Computed values

CsCuCl3 (C2/c) by r2SCAN+U+rVV10 => first-neighbor distance r(Cu–Cl) 2.30 Å, first-neighbor distance r(Cs–Cl) 3.53 Å
tetragonal TaRu by r2SCAN meta-GGA => interband contribution to ε2 at 3 eV 26, interband contribution to ε2 at 5 eV 16
TeSeO (P21/m) by r2SCAN+rVV10 shifted to the HSE06 gap => computed energy difference ΔE (absorption onset minus band gap) 0.24 eV, direct absorption onset at α = 10 μm⁻¹ 2.66 eV, direct optical absorption coefficient α at λ = 589 nm 0.42 per μm, theoretical maximum power conversion efficiency of a 0.5 μm thick solar cell from direct absorption 16.4 %
Ni2Ir (C2/m) by r2SCAN meta-GGA => logarithmic volume derivative of the magnetic moment 2.90, bulk modulus 242 GPa
BaRu6O12 (P4/n) by r2SCAN meta-GGA => orbital-resolved DOS at EF for Ba 5d (eV⁻¹ per Ba atom) 0.024, orbital-resolved DOS at EF for Ru 4d (eV⁻¹ per Ru atom) 0.72, orbital-resolved DOS at EF for O 2p (eV⁻¹ per O atom) 0.096
Cu2GaBS4 (I-4) by GW (G0W0@r2SCAN) => quasiparticle weight at the valence band maximum 0.73, QP weight at the CBM 0.79
NpCm2O6 (P-3m1) by r2SCAN meta-GGA => net magnetisation 0.00 μB per formula unit
C7H8OS2 (Pca21) by r2SCAN+rVV10 => formation energy per atom -0.06 eV atom⁻¹
PrIrP (I41md) by r2SCAN meta-GGA => mean ε2 over 800–2500 nm (interband only, no Drude term) 26
NbTeO5 (P1) by r2SCAN meta-GGA => formation energy per atom -1.89 eV atom⁻¹
Cs3GaF7 (P4/mbm) by r2SCAN meta-GGA => first-neighbor distance r(Ga–F) 1.88 Å, first-neighbor distance r(Cs–F) 2.98 Å
antifluorite Li2Se by HSE06 hybrid DFT => computed Eg^dir 4.39 eV, computed fundamental gap including spin–orbit effects 3.68 eV, computed direct band gap with SOC 4.25 eV